Relaxed structures from a DFT study of the In vacancy at the In core of the perfect 60° dislocation in InP (F-43m)

They can include metastable forms and reference structures, such as a clean host or a free molecule. Learned potentials proposed many of the starting structures, and made any amorphous part.

The defect in the dipole's cell (In287P288, net moment 0.8 μB), relaxed in r2SCAN:
575
Lattice="19.6787 -20.5315 -0.9592 23.5939 20.5315 0.4259 0 0 16.707" pbc="T T T"
P 25.941 -0.386 -0.246
In 28.302 0.594 -0.228
P 23.981 -3.803 -0.05
In 19.064 -2.967 -0.067
P 16.718 -3.875 0.031
In 26.399 -2.931 -0.032
P 21.733 -7.235 0.12
P 29.095 -7.174 0.144
In 24.142 -6.373 0.095
P 31.579 -3.559 0.107
P 21.489 -17.529 0.198
In 23.95 -16.652 0.194
P 24.127 -14.084 0.216
In 19.325 -13.239 0.25
In 26.575 -13.248 0.228
P 26.642 -10.66 0.191
In 21.781 -9.801 0.194
In 29.077 -9.79 0.224
In 16.91 -6.417 0.198
In 31.521 -6.212 0.203
P 11.42 -0.635 0.21
In 16.733 -16.685 0.263
P 16.928 -14.129 0.321
P 19.38 -10.679 0.25
In 14.609 -9.859 0.382
P 14.553 -7.324 0.394
In 12.065 -3.088 0.435
In 34.186 -2.893 0.381
P 12.232 -10.728 0.515
In 9.828 -6.617 0.63
P 42.128 -0.466 0.558
P 34.879 -0.397 0.614
In 37.378 0.439 0.596
In 32.968 4.023 0.723
P 7.412 -7.329 0.758
P 9.805 -4.127 0.792
P 37.915 2.959 0.763
In 5.355 -2.93 0.922
In 35.818 7.279 0.855
P 33.418 6.529 0.95
P 6.025 -0.44 1.127
In 1.302 0.468 1.088
In 31.018 10.684 1.098
In 8.554 0.395 1.156
P 9.204 2.906 1.19
In 28.717 7.299 1.179
P 28.637 9.836 1.222
In 11.793 3.617 1.287
P 11.772 6.261 1.263
P 26.341 6.421 1.337
In 14.19 7.215 1.334
P 14.209 9.83 1.266
In 16.648 10.673 1.33
In 23.892 10.692 1.319
P 16.729 13.255 1.319
P 23.954 13.251 1.342
In 26.35 14.147 1.296
In 26.536 3.877 1.433
P 19.126 6.393 1.402
In 21.533 7.252 1.395
P 21.492 9.815 1.351
In 19.175 14.093 1.358
P 19.403 16.654 1.411
P 26.545 16.7 1.385
In 21.857 17.544 1.422
P 14.929 -0.545 1.478
P 16.874 2.962 1.463
P 24.174 2.974 1.518
In 19.288 3.828 1.503
In 17.278 0.411 1.646
P 22.181 -0.455 1.737
In 24.548 0.436 1.737
P 20.294 -3.843 2.039
In 22.682 -2.982 2.009
P 29.676 -0.198 1.968
P 27.762 -3.7 2.089
In 15.504 -3.002 2.1
P 25.41 -7.202 2.192
In 20.492 -6.397 2.2
In 27.837 -6.307 2.213
In 30.236 -2.784 2.18
P 17.891 -17.571 2.327
In 20.315 -16.657 2.288
P 20.51 -14.097 2.331
In 22.93 -13.219 2.302
P 30.278 -10.717 2.323
P 23 -10.649 2.282
In 18.177 -9.828 2.34
In 25.424 -9.786 2.27
P 18.112 -7.276 2.285
P 32.733 -7.156 2.313
In 15.762 -13.253 2.413
In 35.207 -6.383 2.442
P 15.795 -10.708 2.457
In 13.356 -6.493 2.493
P 13.223 -3.968 2.501
P 35.392 -3.811 2.47
In 37.903 -2.994 2.54
In 11.028 -9.936 2.619
P 38.54 -0.486 2.642
In 40.985 0.428 2.642
In 33.804 0.767 2.616
P 11.009 -7.421 2.697
P 31.213 1.156 2.8
P 34.221 3.262 2.845
In 36.694 3.918 2.785
In 6.287 -6.442 2.863
In 8.775 -3.172 2.908
P 36.962 6.438 2.938
P 6.375 -3.906 2.992
In 32.233 7.31 3.053
P 2.43 -0.425 3.176
In 4.899 0.469 3.214
P 5.461 2.999 3.24
P 29.914 6.281 3.174
P 32.202 9.836 3.159
P 9.521 -0.728 3.273
In 30.019 3.673 3.348
In 7.976 3.803 3.274
P 8.098 6.388 3.28
In 10.566 7.194 3.338
In 27.463 10.705 3.31
In 13.006 10.753 3.34
In 13.572 0.273 3.447
P 13.144 2.85 3.399
P 15.458 6.374 3.439
In 25.134 7.272 3.418
P 17.866 9.812 3.427
P 25.078 9.825 3.398
In 20.288 10.667 3.44
P 20.366 13.233 3.447
P 27.488 13.249 3.368
In 22.783 14.113 3.438
P 27.639 2.909 3.531
In 15.566 3.789 3.518
P 22.75 6.394 3.486
In 17.883 7.236 3.48
P 23.009 16.67 3.505
In 25.428 17.589 3.483
P 20.547 2.972 3.61
In 22.936 3.84 3.589
P 18.56 -0.449 3.775
In 20.941 0.428 3.799
In 28.009 0.377 3.844
P 25.685 -0.524 3.868
P 23.933 -3.864 4.122
In 19.062 -2.969 4.107
In 26.35 -3.016 4.144
P 16.716 -3.874 4.206
P 21.709 -7.263 4.294
P 29.098 -7.17 4.319
In 24.117 -6.419 4.268
P 31.609 -3.556 4.308
P 21.484 -17.532 4.368
In 16.688 -16.689 4.387
In 23.946 -16.652 4.367
P 24.125 -14.085 4.39
In 19.314 -13.25 4.42
In 26.574 -13.248 4.401
P 19.367 -10.691 4.424
P 26.642 -10.66 4.366
In 21.768 -9.823 4.368
In 29.078 -9.787 4.395
In 16.911 -6.415 4.371
In 31.528 -6.209 4.38
P 11.42 -0.637 4.395
P 16.916 -14.136 4.488
In 34.222 -2.836 4.538
In 14.62 -9.847 4.557
P 14.555 -7.315 4.569
In 12.064 -3.091 4.609
P 12.241 -10.699 4.697
P 42.105 -0.461 4.735
P 34.908 -0.337 4.659
In 37.38 0.441 4.7
In 9.824 -6.626 4.803
P 37.855 2.975 4.843
P 7.411 -7.349 4.927
P 9.804 -4.134 4.966
In 35.84 7.317 5.048
In 5.357 -2.931 5.098
In 33.407 4.115 5.133
P 33.423 6.615 5.167
P 6.032 -0.442 5.305
In 8.563 0.394 5.332
In 1.287 0.465 5.265
In 28.727 7.228 5.276
In 31.016 10.66 5.261
P 9.208 2.906 5.368
P 11.775 6.262 5.44
P 14.212 9.83 5.443
P 28.642 9.784 5.352
In 31.346 0.854 5.509
In 11.798 3.617 5.465
P 26.339 6.4 5.495
In 14.194 7.214 5.511
P 21.494 9.81 5.527
In 16.65 10.677 5.509
In 23.893 10.687 5.49
P 23.957 13.246 5.517
P 16.728 13.261 5.497
In 19.175 14.097 5.537
In 26.351 14.146 5.464
P 16.874 2.961 5.64
P 31.058 3.362 5.576
In 26.483 3.86 5.603
P 19.128 6.389 5.579
In 21.535 7.248 5.57
P 19.396 16.66 5.59
P 26.547 16.698 5.559
In 21.852 17.546 5.598
P 14.931 -0.544 5.654
P 24.13 2.951 5.699
In 19.287 3.825 5.679
In 17.279 0.41 5.822
P 22.166 -0.465 5.931
In 24.536 0.417 5.948
P 29.258 -0.432 5.972
P 20.285 -3.85 6.216
In 22.672 -2.993 6.185
P 27.683 -3.812 6.266
In 15.507 -2.998 6.276
In 30.121 -2.864 6.313
In 20.293 -16.665 6.448
In 25.406 -9.821 6.449
P 25.373 -7.25 6.37
In 20.49 -6.402 6.376
In 27.796 -6.382 6.395
P 17.859 -17.564 6.467
P 20.499 -14.106 6.503
In 22.919 -13.236 6.478
P 22.982 -10.67 6.458
P 30.277 -10.715 6.497
In 18.181 -9.827 6.517
P 18.109 -7.277 6.461
P 32.735 -7.155 6.489
In 15.778 -13.247 6.591
P 15.8 -10.704 6.633
In 35.204 -6.361 6.613
P 35.383 -3.779 6.645
In 13.366 -6.48 6.672
P 13.226 -3.958 6.679
In 37.895 -2.977 6.716
In 11.048 -9.905 6.805
P 38.486 -0.457 6.802
In 40.95 0.434 6.817
In 33.803 0.63 6.796
P 11.018 -7.395 6.877
In 6.29 -6.448 7.032
In 36.884 3.895 7.007
In 8.78 -3.172 7.083
P 34.511 3.09 7.14
P 36.988 6.429 7.113
P 6.38 -3.91 7.165
P 2.429 -0.426 7.347
In 32.247 7.384 7.286
P 32.218 9.899 7.349
In 4.898 0.47 7.384
P 5.458 3.001 7.414
In 7.974 3.804 7.448
In 27.469 10.686 7.449
P 9.528 -0.726 7.452
P 8.097 6.389 7.454
P 29.84 6.627 7.472
In 10.565 7.196 7.512
In 13.007 10.753 7.515
P 27.493 13.236 7.527
In 13.577 0.276 7.624
P 13.151 2.853 7.579
In 29.847 4.133 7.608
P 15.462 6.374 7.618
In 25.142 7.266 7.59
P 17.87 9.811 7.603
P 25.082 9.818 7.568
In 20.293 10.665 7.617
P 20.368 13.232 7.622
In 22.785 14.111 7.612
P 27.615 3.02 7.742
In 15.576 3.789 7.701
P 22.755 6.391 7.661
In 17.889 7.234 7.659
P 23.009 16.669 7.679
In 25.429 17.587 7.657
P 20.535 2.967 7.793
In 22.92 3.837 7.775
P 18.549 -0.454 7.956
In 20.926 0.422 7.985
In 28.11 0.522 8.016
P 25.78 -0.457 8.067
P 23.939 -3.845 8.3
In 19.059 -2.973 8.285
In 26.351 -2.979 8.312
In 24.121 -6.406 8.445
P 16.713 -3.876 8.384
P 21.472 -17.53 8.534
In 23.938 -16.657 8.54
P 26.638 -10.672 8.545
In 21.773 -9.816 8.545
P 21.713 -7.254 8.472
P 29.09 -7.193 8.498
In 16.911 -6.416 8.549
P 31.568 -3.569 8.455
In 16.77 -16.685 8.59
P 24.121 -14.09 8.566
In 26.571 -13.257 8.579
In 19.327 -13.243 8.599
P 19.374 -10.685 8.602
In 29.075 -9.803 8.575
In 31.515 -6.218 8.551
P 11.425 -0.628 8.577
P 16.932 -14.129 8.669
In 14.622 -9.851 8.734
P 14.555 -7.319 8.746
In 34.187 -2.867 8.73
In 12.071 -3.081 8.789
P 12.244 -10.713 8.873
P 42.105 -0.456 8.893
P 34.868 -0.363 8.897
In 37.366 0.443 8.898
In 9.831 -6.608 8.984
P 7.416 -7.318 9.111
P 9.81 -4.119 9.148
P 37.968 2.953 9.08
In 33.451 4.05 9.249
In 35.85 7.299 9.218
In 5.357 -2.929 9.268
P 33.439 6.561 9.342
In 1.287 0.466 9.433
P 6.026 -0.439 9.479
In 8.556 0.396 9.506
P 9.204 2.907 9.543
In 31.022 10.695 9.454
P 31.092 3.23 9.583
In 11.795 3.618 9.639
P 11.773 6.263 9.615
In 28.639 7.414 9.563
P 14.212 9.831 9.618
P 28.613 9.927 9.575
In 26.357 14.136 9.631
P 26.313 6.429 9.699
In 14.193 7.216 9.686
P 21.502 9.809 9.705
In 16.649 10.682 9.679
In 23.903 10.683 9.668
P 23.96 13.244 9.692
P 16.728 13.267 9.663
In 19.175 14.103 9.708
P 26.549 16.692 9.73
P 14.938 -0.538 9.836
P 16.889 2.966 9.827
In 26.439 3.884 9.827
P 19.137 6.391 9.76
In 21.547 7.245 9.753
P 19.397 16.667 9.759
In 21.854 17.55 9.77
P 24.105 2.957 9.897
In 19.309 3.827 9.877
In 17.288 0.415 10.009
P 22.171 -0.462 10.109
P 29.313 -0.417 10.145
In 24.538 0.424 10.116
P 20.287 -3.845 10.395
P 27.684 -3.801 10.435
In 22.673 -2.989 10.364
P 25.375 -7.242 10.546
In 15.512 -2.994 10.456
In 30.128 -2.89 10.49
In 31.391 0.888 10.456
In 20.321 -16.661 10.638
P 22.986 -10.664 10.637
In 25.409 -9.816 10.625
P 18.112 -7.271 10.639
In 20.492 -6.397 10.554
In 27.799 -6.377 10.567
P 17.9 -17.568 10.676
P 20.508 -14.101 10.683
In 22.926 -13.231 10.656
P 30.276 -10.722 10.677
In 18.188 -9.821 10.695
P 32.731 -7.159 10.662
In 15.795 -13.236 10.771
P 15.808 -10.695 10.811
In 13.371 -6.479 10.849
In 35.204 -6.382 10.788
P 35.389 -3.805 10.816
P 13.231 -3.956 10.857
In 37.902 -2.984 10.892
In 11.053 -9.905 10.979
P 38.521 -0.47 10.971
In 40.976 0.435 10.986
P 11.023 -7.395 11.053
In 34.05 0.672 11.12
In 6.288 -6.425 11.213
In 36.941 3.92 11.193
P 6.377 -3.891 11.343
In 8.778 -3.163 11.261
P 34.559 3.154 11.321
P 37.005 6.449 11.295
P 2.42 -0.425 11.523
In 32.269 7.37 11.455
P 32.226 9.889 11.52
P 9.525 -0.72 11.63
In 4.891 0.468 11.562
P 5.45 2.999 11.589
In 7.969 3.801 11.625
P 8.095 6.385 11.633
P 29.862 6.607 11.618
In 29.92 4.105 11.658
In 10.563 7.19 11.69
In 13.005 10.75 11.691
In 27.446 10.747 11.686
P 27.484 13.282 11.727
In 13.577 0.282 11.801
P 13.146 2.857 11.754
P 15.461 6.379 11.792
In 17.888 7.241 11.832
In 25.134 7.277 11.8
P 17.869 9.818 11.775
P 25.077 9.83 11.762
In 20.293 10.672 11.789
P 20.368 13.239 11.795
In 22.788 14.116 11.786
In 25.431 17.585 11.83
P 27.668 3.018 11.906
In 15.57 3.793 11.874
P 22.756 6.393 11.856
P 23.008 16.675 11.854
P 20.578 2.979 11.996
In 22.977 3.841 12.011
P 18.577 -0.44 12.142
P 25.765 -0.47 12.242
In 20.963 0.435 12.179
In 28.08 0.501 12.202
P 23.943 -3.842 12.478
In 19.069 -2.962 12.466
In 26.359 -2.987 12.493
In 24.122 -6.402 12.623
P 16.723 -3.868 12.564
P 31.582 -3.567 12.634
P 21.481 -17.532 12.727
In 23.944 -16.656 12.723
P 24.123 -14.088 12.746
P 26.639 -10.666 12.722
In 21.775 -9.812 12.724
P 21.715 -7.25 12.65
P 29.093 -7.186 12.673
In 16.918 -6.41 12.728
In 31.521 -6.221 12.729
P 11.423 -0.628 12.746
In 16.776 -16.681 12.782
P 16.941 -14.126 12.849
In 26.572 -13.253 12.757
In 19.333 -13.239 12.779
P 19.376 -10.681 12.781
In 29.076 -9.799 12.752
In 14.626 -9.847 12.912
P 14.562 -7.314 12.925
In 34.214 -2.902 12.908
P 12.249 -10.709 13.048
In 12.07 -3.081 12.964
P 42.093 -0.452 13.086
P 35.045 -0.441 13.133
In 37.485 0.437 13.098
In 9.833 -6.608 13.158
P 7.415 -7.312 13.281
P 9.809 -4.118 13.322
P 37.973 2.963 13.283
In 33.448 4.04 13.434
In 35.84 7.301 13.396
In 5.356 -2.926 13.453
P 33.434 6.562 13.528
In 1.281 0.465 13.616
In 31.021 10.704 13.616
P 6.027 -0.436 13.656
In 8.556 0.398 13.687
P 9.203 2.908 13.72
P 31.075 3.252 13.714
In 28.688 7.361 13.742
In 11.793 3.618 13.817
P 11.773 6.263 13.794
P 14.211 9.832 13.795
P 28.63 9.888 13.751
P 16.727 13.264 13.845
In 26.349 14.156 13.831
P 19.127 6.396 13.934
P 26.346 6.423 13.884
In 14.191 7.217 13.863
In 21.534 7.256 13.931
P 21.493 9.818 13.882
In 16.65 10.68 13.857
In 23.892 10.695 13.852
P 23.955 13.254 13.872
In 19.174 14.102 13.886
P 19.397 16.667 13.94
P 26.545 16.707 13.916
In 21.854 17.552 13.95
P 14.932 -0.539 14.008
P 16.876 2.966 13.997
In 19.289 3.831 14.042
P 24.263 2.995 14.114
In 26.653 3.891 14.08
In 17.28 0.416 14.177
P 22.239 -0.428 14.304
P 29.323 -0.413 14.327
In 24.625 0.455 14.337
In 31.445 0.858 14.384
In 22.694 -2.964 14.545
P 20.306 -3.829 14.574
P 27.694 -3.795 14.615
In 15.512 -2.992 14.632
P 25.379 -7.235 14.724
In 20.502 -6.385 14.734
In 27.802 -6.37 14.744
In 30.136 -2.88 14.664
In 20.314 -16.661 14.825
In 22.925 -13.228 14.835
P 22.988 -10.661 14.815
In 25.41 -9.81 14.803
P 18.121 -7.265 14.818
P 32.732 -7.155 14.843
P 17.888 -17.566 14.874
P 20.507 -14.101 14.865
In 15.791 -13.237 14.946
P 30.276 -10.715 14.856
In 18.189 -9.816 14.874
P 15.808 -10.695 14.991
In 13.373 -6.474 15.025
In 35.207 -6.386 14.975
P 13.231 -3.953 15.033
P 35.392 -3.809 15.014
In 37.903 -2.988 15.077
In 11.063 -9.894 15.151
P 11.026 -7.386 15.229
P 38.52 -0.474 15.216
In 40.976 0.433 15.197
In 34.035 0.669 15.213
In 6.288 -6.44 15.394
In 8.776 -3.171 15.438
In 36.887 3.919 15.382
P 6.375 -3.902 15.522
P 34.507 3.146 15.529
P 37.002 6.446 15.467
In 32.255 7.436 15.625
P 2.428 -0.421 15.7
In 4.897 0.472 15.74
P 32.229 9.939 15.688
P 9.518 -0.726 15.806
P 5.459 3.001 15.77
In 7.974 3.805 15.804
P 8.097 6.39 15.811
P 29.905 6.535 15.782
P 13.143 2.853 15.931
In 10.564 7.195 15.868
P 25.078 9.832 15.934
In 27.462 10.713 15.86
In 13.006 10.752 15.869
P 27.488 13.257 15.905
In 13.577 0.279 15.979
P 15.456 6.377 15.97
P 22.753 6.4 16.021
In 17.882 7.239 16.01
In 25.138 7.28 15.965
P 17.866 9.814 15.954
In 20.287 10.67 15.969
P 20.366 13.236 15.973
In 22.782 14.116 15.967
P 23.008 16.675 16.031
In 25.428 17.592 16.015
P 20.555 2.977 16.145
In 15.566 3.792 16.05
In 22.945 3.846 16.134
In 30.408 4.049 16.114
P 27.995 3.115 16.183
P 18.557 -0.448 16.305
In 20.934 0.433 16.331
